At the r²SCAN+rVV10 level, a ferroelectric Pca2_1 Hf0.5Zr0.5O2(001) film sandwiched between W(110) electrodes under short-circuit conditions (8 cation planes thick, ordered alloy, bcc W strained to fit the film, abrupt single-domain model, polarization counted from cubic fluorite, with 1 O added for each outermost cation at its top interface, polarized away from the top interface, planes counted from the interface that the polarization points away from) (remark: not checked against measurements) shows a DOS at the Fermi level in cation layer 7 of 0.0084 per eV per cation and a DOS at the Fermi level in cation layer 8 of 0.22 per eV per cation. According to r²SCAN+rVV10//rev-vdW-DF2, an adlayer of atomic Cl on Co/Si-terminated CoSi2(110) (1.21 nm² cell) (remark: not checked against measurements; lies above a mixture of thinner and denser layers in rev-vdW-DF2) has a mean formation energy per adsorbate at 12.4 per nm², against Cl2(g) of -1.59 eV. According to HSE06 on r²SCAN geometries, an O atom (bonded to 2 Ga and 2 Zn at 1.84 to 2.37 Å) in In-Ga-Zn oxide (amorphous, 4:2:3 metal atomic ratio) (quenched sample no. 2, free of defects) (remark: such values missed their lab check; a learned potential made the glass) has a ¹⁷O QCC (C_Q) of -3.19 MHz. According to PBE0-D3(BJ)/SMD//B3LYP-D4, the cleavage of the In–O bond by HCl in water for the InF2(H2O)-OIn(OH)2(H2O) cluster model of In2O3 (3 additional explicit water molecules, 1 M preassociated etchant, incoming ligand binds to the metal first) (remark: this method missed its lab check; the change with temperature is unreliable; the metal has fewer neighbors than in many solids, so may react far more easily than its film; the metal may hold too few waters; ωB97M-V's barriers on metals are below measured ones; forms with a further bridge, which can be much lower, were left out) has a log10 of the Eyring rate constant per bond (s⁻¹) at 80 °C and 1 M preassociated etchant of 6.3. At the HSE level, an O vacancy holding two H (charge +1; as H2; the missing O was bonded to 1 In, 2 Ga and 1 Zn; nearest metals Ga at 2.1 Å, Ga at 2.3 Å, In at 2.4 Å, Zn at 2.8 Å and Ga at 3.4 Å) in amorphous In-Ga-Zn oxide (In:Ga:Zn = 2:3:1) (remark: not checked against measurements; a learned potential made the glass) shows a relative energy referenced to the average of the two adjacent charge states (if positive, not stable at any Fermi level) of 1.25 eV. According to transition-state theory with Eckart tunneling on ωB97M-V//ωB97X-D3(BJ), the oxidative addition reaction Pt(CH3)2(CO) + NH3 → PtH(CH3)2(NH2)(CO) in the gas phase (remark: this method missed its lab check on rates; may be far slower at low pressure) has a log10 rate constant (cm3 molecule-1 s-1, 100 °C, high-P limit) of -27.8, a log10 rate constant (cm3 molecule-1 s-1, 200 °C, high-P limit) of -24.8, a log10 rate constant (cm3 molecule-1 s-1, 300 °C, high-P limit) of -22.8 and a log10 rate constant (cm3 molecule-1 s-1, 400 °C, high-P limit) of -21.3. At the TASK on r²SCAN geometries level, SiGe (F-43m) with B on 6.25% of the Si sites (1.5×10²¹ cm⁻³) (ordered alloy, periodic array of neutral dopants, at the undoped r2SCAN lattice, no spin-orbit coupling) (remark: the same calculation in HSE06 missed its lab check) shows an optical effective mass of holes m*_opt of 0.321 m_0 and a Drude plasma frequency of 2.51 eV. According to vdW-DF2, the enol of 2,4-pentanedione on the clean platinum (111) surface (molecular adsorbate, areal density 0.94 nm⁻²) (remark: the same calculation in r2SCAN+rVV10 missed its lab check) has an energy of adsorption, negative when adsorption is favorable of -0.30 eV. At the rev-vdW-DF2 level, R-stacked bilayer MoSe2 halfway between the AbA BcB and AbA CaC stackings (ε_biaxial = -1%, registry given bottom first, anions in caps) (remark: not checked against measurements; sensitive to the choice of valence shells) shows an energy difference ΔE with respect to the AbA BcB stacking order of 16.54 meV per unit cell and a vertical separation between the closest atomic planes of neighboring layers of 3.295 Å. At the PBEsol + Boltzmann transport with a constant mean free path level, Y4Co3Ga16 [P4/mmm] (at the r2SCAN equilibrium geometry) (remark: not checked against measurements) shows a [ρ(B) − ρ(0)]/ρ(0) (orbital, B ⊥ J, mean of three axes, Bλ = 100 T nm) of 2.4 %, a [ρ(B) − ρ(0)]/ρ(0) (orbital, B ⊥ J, mean of three axes, Bλ = 1000 T nm) of 76 %, an orbital contribution to the longitudinal magnetoresistance at Bλ = 100 T nm, averaged over x, y and z of 1.5 % and an orbital contribution to the longitudinal magnetoresistance at Bλ = 1000 T nm, averaged over x, y and z of 24 %. At the RPBE//rev-vdW-DF2 level, adsorbed O atoms on the Si-terminated RhSi(011) facet, MnP prototype, axis order b < a < c (surface cell area 1.58 nm²) (remark: not checked against measurements; the surface itself rearranges; at best metastable in rev-vdW-DF2; lies above a mixture of thinner and denser layers in rev-vdW-DF2; may be far too high, as forms that rebuild the surface were set aside) shows a mean formation energy per adsorbate at 12.6 per nm², against O2(g) of -2.01 eV. At the CCSD(T)//ωB97X-D3(BJ) level, SH⁻ formation from Ta(SH)2 by gas-phase DEA with loss of neutral Ta(SH) (remark: not checked against measurements; a ground state's spin is unsure) shows a 0 K thermochemical threshold energy of 1.74 eV. At the rev-vdW-DF2 level, TiF2* dissociation into TiF* and F* on the Si-terminated C49-TiSi2(021) surface (a < c < b) (remark: this method missed its lab check; the surface itself rearranges) shows a barrier height from the adsorbed reactant to the transition state of 0.59 eV. According to ωB97M-V/SMD//B3LYP-D4, the first transition state in the aqueous cleavage of the Si-N bond of SiF-NH at a corner of the cage Si4(NH)6, whose other corners bear H (a cluster model of silicon nitride) by HF2⁻ (3 further explicit waters, etchant at 1 mol/L, associative path; at this point: Si-F forms and H transfer) has a Si-N Wiberg bond order (bond to the leaving group) of 0.77, an IAO charge on the central Si atom of 1.80 e, an IAO-derived partial atomic charge on the N being displaced of -1.19 e and a Wiberg bond index of the forming Si–F bond of 0.18. According to rev-vdW-DF2, NH2NH on Cl/Mo(110) at an Cl precoverage of 8.9 atoms/nm² (surface cell area 1.12 nm²) (remark: the layer rearranges into a higher form than its reference, and a lower one may exist) has a net charge of the adsorbed species by Bader analysis of -0.40 e, a change in surface work function after adsorption of -0.35 eV and an upper end of the adsorbate's harmonic vibrational spectrum of 3318 cm-1. According to r²SCAN+rVV10, the reaction HfCpCl3 → Hf(C5H5)Cl2* + Cl* (HfCpCl3 = trichloro(cyclopentadienyl)hafnium) at a full inhibitor layer of acetic acid (bound by AcOH → C2H3O2* + ½ H2; 7.4 per nm²) on clean W(110) surface (1.48 nm² supercell) (remark: the inhibitors move aside, over an unknown barrier) has a Bader charge on the reacting W atom in the transition state of 0.18 e, a Bader charge on the reacting Hf atom in the transition state of 2.41 e and a Bader charge on the reacting Cl atom in the transition state of -0.68 e. At the ωB97X-D3(BJ) level, the TS for the homogeneous vapor-phase exchange of ligands that converts Ga(CH3)3 and TiCl4 into Ga(CH3)2Cl and Ti(CH3)Cl3 (spin multiplicity 1, reaction step 1/2) shows a distance between the Ti and C atoms that become bonded in the reaction of 2.60 Å and a Mayer bond order of the Ti–C bond formed in the reaction of 0.37. At the B2GP-PLYP-D3(BJ)//ωB97X-D3(BJ) level, the gas-phase dissociative electron attachment e⁻ + ZnEt(NCO) → Zn(NCO) + C2H5⁻ (remark: not checked against measurements) shows a 0 K thermochemical threshold energy of 3.35 eV. According to r²SCAN+rVV10, α-cristobalite SiO2(101) with 4.9 Si-CH3 per nm² and adsorbed SiCl4 (molecular adsorbate, areal density 0.61 nm⁻²) has a surface preparation energy (distortion to the adsorption geometry) of 0.05 eV, an adsorbate strain energy (distortion/interaction analysis) of 0.00 eV, a ΔE_int of the deformed adsorbate and slab of -0.34 eV, a dispersion component of the adsorption energy from the nonlocal correlation functional of -0.29 eV, a change in zero-point energy upon adsorption of 0.01 eV and a highest normal-mode wavenumber of the adsorbate in the harmonic approximation of 615 cm-1. At the ωB97M-V/SMD//B3LYP-D4 level, H3PO4-assisted hydrolysis of the Si–N bond in the silicon nitride cluster model Si(NHSiH3)2F-NHSiH3 in aqueous solution (3 additional explicit water molecules, 1 M etchant, associative mechanism) (remark: this method missed its lab check; the vibrations don't confirm a saddle) shows a G_rel of the 1st TS (forming Si–O bond, 25 °C, zero at separated reactants) of 42.1 kJ mol⁻¹. At the HSE06 ΔSCF on r²SCAN+rVV10 geometries level, an I atom (bonded to Si; accepting an H bond from N) of intact adsorbed SiH2I2 on NH2/NH-terminated β-Si3N4(0001) with 6.0 NH2 nm⁻² and 6.0 NH nm⁻² (areal coverage of 0.67 per square nanometer) (remark: not checked against measurements) shows an I 3d5/2 BE shift (reference: I attached to Si in SiH2I2 vapor) of -4.08 eV. According to binary-encounter-Bethe (BEB) theory on Hartree-Fock orbitals with an ωB97M-V threshold, gaseous Pd(allyl)(OH) (name: (allyl)(hydroxo)palladium) (remark: not checked against measurements; Hartree-Fock's electronic state may differ from DFT's) has a total ionisation cross section σ_ion for 10 eV electrons of 0.212 Å², a total ionisation cross section σ_ion for 12 eV electrons of 0.662 Å², a total ionisation cross section σ_ion for 15 eV electrons of 1.95 Å², a total ionisation cross section σ_ion for 20 eV electrons of 4.67 Å², a total ionisation cross section σ_ion for 30 eV electrons of 8.92 Å² and a total ionisation cross section σ_ion for 50 eV electrons of 12.8 Å². According to transition-state theory on rev-vdW-DF2 on r²SCAN+rVV10 geometries, one Ar atom in a-C:H (36 at.% H, C96H54) (remark: not checked against measurements; the glass is a bond-switching model; uncertain by an order of magnitude or more; a real film may be far more permeable) has a 5-cell median of log₁₀ permeability at 25 °C in the dilute limit, with permeability in mol·m/(m²·s·Pa) of -49.9, a 5-cell median of log₁₀ permeability at 200 °C in the dilute limit, with permeability in mol·m/(m²·s·Pa) of -36.6 and a 5-cell median of log₁₀ permeability at 400 °C in the dilute limit, with permeability in mol·m/(m²·s·Pa) of -29.8. At the r²SCAN+rVV10 level, a 5-atom Pd cluster on bare θ-TaN(0001), ending in Ta (lowest form found, unreacted with the surface) (remark: this method missed its lab check; a larger cell may hold a lower, longer shape; the program warned about an electronic state; the slab's magnetism may be an artefact; a cluster changed between flat and heaped in this method) shows a cluster binding energy per atom vs. separated adatoms on the surface (positive = bound) of 0.07 eV, an E_detach (one atom to an isolated adatom) of 0.11 eV, a per-atom atomization energy of the supported cluster, to free atoms and the bare surface of 5.46 eV and a fragmentation energy into adsorbed clusters of 3 and 2 atoms of 0.23 eV.